We ran EAM (force field) on CoFe2Cu2 (space group P2/m) and found that its bulk modulus B is 129 GPa.
When ZnPbSn2P3Sb (space group P1) (biaxially strained by +1% in the (100) plane, cell otherwise fixed) is calculated with PBEsol, the computed energy gap is 0.00 eV.
We ran PBEsol on CsSbTe2 (space group R-3m) and found that its elastic tensor component C33 is 52.84 GPa, its elastic tensor component C44 is 19.47 GPa, its Poisson's ratio (Voigt–Reuss–Hill average) is 0.266, its polycrystalline longitudinal sound velocity is 2.965 km s⁻¹, its polycrystalline shear wave velocity is 1.673 km s⁻¹ and its θ_D from elastic constants is 164.8 K.
We ran r²SCAN on CaAlSiN3 (space group P21) and found that its ΔE_f is -1.53 eV per atom.
When SnSTe (space group P63mc) is calculated with r2SCAN+D3(BJ), the a is 3.897 Å, the c-axis length is 12.38 Å, the volumetric mass density is 5.678 g/cm³, the average nearest-neighbour interatomic distance is 2.734 Å, the min. Te–1NN distance is 2.883 Å and the maximum first-shell bond length around tellurium is 2.883 Å.
When Ti2As (space group P4/nmm) is calculated with r²SCAN, the ΔE_f is -0.94 eV per atom.
We ran PET-OMat-S (machine-learned potential) on Rb2K2CdSb2 (space group R-3m) (remark: without LO-TO splitting) and found that its highest phonon wavenumber at q = 0 (without LO–TO splitting) is 203 cm⁻¹.
We ran r²SCAN on LuAl3O6 (space group R3) and found that its mean atomic volume is 9.5 Å3/atom.
When Tl4SbAsBi2 (space group I-4) is calculated with HSE06, the mean atomic volume is 37.1 Å3/atom.
We ran PBEsol on Ni3PdIn4 (space group Im-3m) and found that its mean atomic volume is 15.6 Å3/atom.
When Mn3Ga2Al (space group Cmmm) ([010], [001] shear strain component = +4.5%) is calculated with PBEsol, the net magnetic moment μ is 1.18 μ_B/atom.
We ran PBEsol on BSi2P (space group I-42d) and found that its ΔE_f is -0.18 eV per atom.